First-principles data

Task: estimate the rSCAN result for GaAl₂As₃ [Immm].
Answer: electronic density of states near the Fermi level (within about 0.2 eV) 0.450 states/eV per atom